According to PBE, Lu$_3$Ni [Pnma, #62] has a volume per atom of 24 Å³/atom.

At the r2SCAN+U level, CoFeCrO4 [Imma] shows a volume per atom of 10 Å³/atom.

According to PBE, Ti$_7$In$_2$B$_{10}$ [P$\bar{6}$m2, #187] has a volume per atom of 11 Å³/atom.

According to r²SCAN, Sc$_2$Hf$_5$O$_{13}$ [P1, #1] has a volume per atom of 11 Å³/atom.